DFT results

## Cu(111)/bcc Ta(110) CSL heterointerface containing Se, A = 0.78 nm² per solute, coincidence lattice of 14:10 surface meshes, azimuthal rotation 10.2°, Ta strained by 3.1% and -2.7%
DFT-r2SCAN results
remark: not checked against measurements; an idealized interface, with no sites tried inside the Ta
segregation energy at the most stable site, relative to a substitutional site in bulk Cu (negative = favorable segregation): -0.86 eV

## Y segregated at the Σ9 (221)[11̄0] symmetric tilt grain boundary in fcc Cu, solute swapped for a Cu atom 2.5 Å from the plane of the boundary, one per 0.77 nm² of boundary area
DFT-r2SCAN results
remark: this method missed its lab check
segregation energy ΔE_seg from a bulk Cu substitutional site (negative if bound): -0.68 eV

## P-segregated Cu(111)/Ti(0001) coincidence interface, substitutional solute on the most compressed Cu site, one solute atom per 0.66 nm² of interface, 4:3 surface-cell coincidence, in-plane rotation of 30°, in-plane strains of -0.6% and -0.6% in Ti
DFT-r2SCAN results
remark: not checked against measurements; an idealized interface, with no sites tried inside the Ti
segregation energy ΔE_seg from a bulk Cu substitutional site (negative if bound): -0.13 eV

## Si at the Cu(001)/TiN(001) coincidence interface, substituting for Cu 3.3 Å from the interface plane, one solute atom per 0.83 nm², matched at 13:9 surface cells, rotated by 33.7°, TiN strained by 1.5% and 1.5%
DFT-r2SCAN results
remark: not checked against measurements; an idealized interface, with no sites tried inside the TiN
segregation energy ΔE_seg from a bulk Cu substitutional site (negative if bound): -0.20 eV

## rhenium at the coincidence-lattice interface of copper (111) with the nitrogen-terminated (0001) face of WC-type TaN, substituting for Cu 0.8 Å from the interface plane, one solute atom per 0.66 nm², matched at 4:3 surface cells, rotated by 30°, TaN strained by -0.6% and -0.6%
DFT-r2SCAN results
remark: not checked against measurements; an idealized interface, with no sites tried inside the TaN
segregation energy ΔE_seg from a bulk Cu substitutional site (negative if bound): -0.93 eV